Simulation summary

MACE-MPA-0+D3(BJ) (machine-learned potential) gives Ga₂Si₄O₁₁ [P1̄] a lowest ω_opt(Γ) (< 0 if imaginary) of -155.0 cm^-1. DFT-LDA gives In₂AsN [P4/mmm] a lowest ω_opt(Γ) (< 0 if imaginary) of -174.0 cm^-1. GGA-PBEsol predicts that CaCdH₂O₂F₂ [Pm] has a lowest ω_opt(Γ) (< 0 if imaginary) of 79.94 cm^-1, a ⟨ε∞⟩ of 2.793 and an orientationally averaged refractive index in the long-wavelength limit of 1.671. GGA-PBEsol predicts that YScCu₂Ga₂ [P3̄m1] has a lowest ω_opt(Γ) (< 0 if imaginary) of 82.33 cm^-1. r²SCAN gives stannite Cu2CdSiTe4 [I-42m] (-3% uniaxial strain along [100], other dimensions held) a lowest ω_opt(Γ) (< 0 if imaginary) of 41.08 cm^-1. r2SCAN+D4 predicts that KCuCl₂ [I4̄2d] (-1.5% biaxial strain in the (001) plane) has a lowest ω_opt(Γ) (< 0 if imaginary) of 46.41 cm^-1, a ⟨ε∞⟩ of 3.162 and an orientationally averaged refractive index in the long-wavelength limit of 1.778. MACE-MPA-0 (machine-learned potential) gives ZrMoN [P4/nmm] (at 4 GPa) a lowest ω_opt(Γ) (< 0 if imaginary) of 128.3 cm^-1. HSE03 gives TaWGe₂ [Pm] a lowest ω_opt(Γ) (< 0 if imaginary) of 43.80 cm^-1. MACE-MPA-0 (machine-learned potential) gives Zr₃Sc₃Ru₂Pd₄ [I4/mmm] a lowest ω_opt(Γ) (< 0 if imaginary) of 65.01 cm^-1. DFT-LDA gives AlNbO₄ (aluminum niobate) [F4̄3m] (at 8 GPa) a lowest ω_opt(Γ) (< 0 if imaginary) of -152.4 cm^-1, a ⟨ε∞⟩ of 2.337, an orientationally averaged refractive index in the long-wavelength limit of 1.529 and a double refraction (ne − no) of 0.000. SG4 gives La₃In₂ [Immm] a lowest ω_opt(Γ) (< 0 if imaginary) of 19.84 cm^-1. HSE gives Al₄AsSe₃ [I4/mmm] (on the lattice of Al4AsS3) a lowest ω_opt(Γ) (< 0 if imaginary) of 88.85 cm^-1. r²SCAN gives BaRuAs [P4/nmm] (-1% biaxial strain in the (001) plane) a lowest ω_opt(Γ) (< 0 if imaginary) of 61.97 cm^-1. GGA-PBEsol gives Au₄Sn₂Se₃STe₂ [P1] (on the lattice of Ag4Sn2Se3STe2) a lowest ω_opt(Γ) (< 0 if imaginary) of 28.99 cm^-1. GGA-PBEsol gives YScZr [P3m1] a lowest ω_opt(Γ) (< 0 if imaginary) of 60.14 cm^-1, a phonon-limited in-plane resistivity ρab at 300 K of 69.56 μΩ·cm, a phonon resistivity ρph parallel to c at T = 300 K of 139.6 μΩ·cm, an electron-phonon interaction constant lambda of 0.756 and an electron mean free path at 300 K of 1.857 nm. PET-MAD-S 1.6 (machine-learned potential) gives ZnAlSiN₃ [P2₁] a lowest ω_opt(Γ) (< 0 if imaginary) of 157.6 cm^-1. GGA-PBEsol predicts that Ba₂SrPbPt₂O₆ [Cm] (-0.8% biaxial strain in the (010) plane) has a lowest ω_opt(Γ) (< 0 if imaginary) of 34.72 cm^-1. GGA-PBEsol predicts that CaNi2Sn2O7 [I4/mmm] (remark: not the ground state) has a lowest ω_opt(Γ) (< 0 if imaginary) of -131.1 cm^-1. r²SCAN gives CaLiSb [I4/mmm] a lowest ω_opt(Γ) (< 0 if imaginary) of 64.93 cm^-1. r²SCAN gives Mg₂CdHgZnSe₅ [Cm] a lowest ω_opt(Γ) (< 0 if imaginary) of 26.59 cm^-1. r2SCAN+D3(BJ) predicts that Al2SSe2 [Cc] (+2% biaxial strain in the (010) plane) has a lowest ω_opt(Γ) (< 0 if imaginary) of 72.93 cm^-1, a ⟨ε∞⟩ of 4.995 and an orientationally averaged refractive index in the long-wavelength limit of 2.235. GGA-PBEsol predicts that Li₂YScSeS₃ [Pm] has a lowest ω_opt(Γ) (< 0 if imaginary) of 81.12 cm^-1, a ⟨ε∞⟩ of 7.003 and an orientationally averaged refractive index in the long-wavelength limit of 2.646. optB88-vdW gives MgRhZnGa [F4̄3m] a lowest ω_opt(Γ) (< 0 if imaginary) of 112.1 cm^-1. r2SCAN+D4 predicts that BeCd₃S₃Se [P3m1] (at 1 GPa) has a lowest ω_opt(Γ) (< 0 if imaginary) of 27.98 cm^-1, a ⟨ε∞⟩ of 5.564 and an orientationally averaged refractive index in the long-wavelength limit of 2.359.